Within r2SCAN meta-GGA, Ca$_2$YMgSe$_4$ (space group P2/m) is found to have a D(E$_F$) of 0.26 per eV per atom.
Within r2SCAN meta-GGA, Sr$_2$PaO$_4$ (space group Pbam) is found to have a hole effective mass along the c axis of 30 m0 and a hole eff. mass (a direction) of 38 m0.
LaRh3Sn2 (space group P6/mmm) was studied in r2SCAN meta-GGA, where its reflectivity at 450 nm equals 52 %, its reflectivity at 550 nm equals 46 %, its reflectivity at 633 nm equals 66 % and its reflectivity at 650 nm equals 67 %.
Sr$_2$YRuO$_6$ (space group Fm$\bar{3}$m) was studied in r2SCAN meta-GGA, where its m*$_{DOS}$ (electrons) equals 1.7 m0, its conduction band effective density of states N$_c$ at 300 K equals 5.6e+19 per cm³, its separation between the lowest conduction band and the next one of the same spin equals 0.59 eV, its hole eff. mass equals 2.0 m0, its effective hole mass for density of states calculations equals 3.2 m0 and its N$_v$ at 300 K equals 1.4e+20 per cm³.
Within r2SCAN meta-GGA, Sc6P2O (space group P21/c) is found to have a bandwidth of hyperbolic dispersion of 0.00 eV and a mean interband ε″ (800–2500 nm) of 27.
Within HSE06 hybrid DFT, Y8PtSe3S4 (space group R-3m) is found to have a computed band gap in the presence of spin-orbit coupling of 0.00 eV.
WAl5 (space group P6322) was studied in r2SCAN meta-GGA, where its reflectivity at 450 nm equals 55 %, its reflectivity at 550 nm equals 56 %, its reflectivity at 633 nm equals 54 % and its reflectivity at 650 nm equals 54 %.
Mg$_2$Ni$_6$BC (space group Fm$\bar{3}$m) was studied in r2SCAN meta-GGA, where its magnetization equals 0.13 T and its spin polarization at the Fermi level equals -45 %.
Within HSE06 hybrid DFT, LiCa$_2$BiSe$_4$ (space group P2/m) is found to have a computed direct band gap of 2.30 eV, a computed band gap in the presence of spin-orbit coupling of 1.58 eV and a computed lowest direct energy gap with spin–orbit effects of 1.64 eV.
SrIr2O6 (space group P-31m) was studied in r2SCAN meta-GGA, where its average Bader charge of Sr equals 1.71 e, its average Bader charge of Ir equals 2.03 e and its average Bader charge of O equals -0.96 e.
CaLa$_3$S$_4$ (space group Cmmm) was studied in r2SCAN meta-GGA, where its lightness (L*) equals 50, its a* equals 8, its b* (CIELAB color) equals 6 and its chroma C* equals 10.
Within r2SCAN meta-GGA, MgCoGa$_5$ (space group P4/mmm) is found to have a reflectance dip wavelength of 540 nm and a minimum reflectance of the dip of 62 %.
Within r2SCAN meta-GGA, SrCa$_3$(CO$_3$)$_4$ (space group R32) is found to have an average Bader volume of Sr of 17.8 Å^3, an average Bader volume of Ca of 12.1 Å^3, an average Bader volume of C of 3.3 Å^3 and an average Bader volume of O of 16.1 Å^3.
Ta$_4$Zn$_3$ (space group P6/mmm) was studied in r2SCAN meta-GGA, where its unscreened Drude plasma frequency ħω_p equals 4.04 eV, its smallest principal Drude plasma energy ħω_p equals 3.36 eV, its solar absorptance at zero transmittance equals 39 %, its visible light transmittance of a 10 nm film equals 18 % and its mean interband ε″ (800–2500 nm) equals 43.
Within r2SCAN+U, CaMn2Cm2Ti2O12 (space group P1) is found to have a number of 3d electrons per manganese atom in filled states of 4.8, an occupied Mn 3d band centre relative to the VBM of -4.34 eV, an occupation number n_6d per Cm atom of 1.1, a centroid of the occupied Cm 6d PDOS (VBM set to zero) of -3.35 eV, an occupation number n_5f per Cm atom of 7.1 and a centroid of the occupied Cm 5f PDOS (VBM set to zero) of -0.92 eV.
Mg2Ag6In (space group P42/mnm) was studied in r2SCAN meta-GGA, where its ΔE$_f$ equals -0.12 eV atom⁻¹.